{"formula": "BaPt5", "sg": "P6/mmm, #191", "xc": "PBEsol + SOC", "median phonon energy weighted by contribution to the resistivity at 77 K [meV]": 9.9}